Computed values

| crystal | case | method | remark | result |
|---|---|---|---|---|
| gaseous C6H5Cl | name: chlorobenzene | ωB97M-V//ωB97X-D3(BJ) | - | change in cation energy upon geometry optimization from the neutral structure -0.20 eV |
| gaseous IF3 | name: iodine trifluoride | ωB97M-V//ωB97X-D3(BJ) | - | change in cation energy upon geometry optimization from the neutral structure -0.20 eV; energy of the optimised anion relative to the vertically formed anion -1.28 eV |
| gaseous 1,4-C6H4F2 | name: 1,4-difluorobenzene | ωB97M-V//ωB97X-D3(BJ) | - | change in cation energy upon geometry optimization from the neutral structure -0.30 eV |
| gaseous SiH3(CH2Ph) | name: (benzyl)silane | ωB97M-V//ωB97X-D3(BJ) | - | change in cation energy upon geometry optimization from the neutral structure -0.29 eV |
| gaseous Au(CO) | name: carbonylgold | ωB97M-V//ωB97X-D3(BJ) | - | change in cation energy upon geometry optimization from the neutral structure -0.36 eV; energy of the optimised anion relative to the vertically formed anion -0.42 eV |
| gaseous SnBrI | name: bromoiodotin | ωB97M-V//ωB97X-D3(BJ) | - | change in cation energy upon geometry optimization from the neutral structure -0.28 eV; energy of the optimised anion relative to the vertically formed anion -0.25 eV |
| gaseous RuF(CO) | name: carbonylfluororuthenium | ωB97M-V//ωB97X-D3(BJ) | a ground state's spin is unsure; not a one-electron transition, so may not be a spectrum's first strong band | change in cation energy upon geometry optimization from the neutral structure -0.97 eV |
| gaseous IrCl | name: iridium monochloride | ωB97M-V//ωB97X-D3(BJ) | not a one-electron transition, so may not be a spectrum's first strong band | change in cation energy upon geometry optimization from the neutral structure -0.08 eV |